Simulation summary

Within PBE, MgHfOs2C4 (P4mm) is found to have a density of states within about 0.2 eV of the Fermi level of 0.501 states/eV per atom.
Within r2SCAN+D3(BJ), PHF2 (P212121) (ε_biax = +2% in the (001) plane) is found to have an energy relative to the unstrained cell of -0.145 meV/atom and a mean in-plane stress, positive in tension of 0.567 GPa.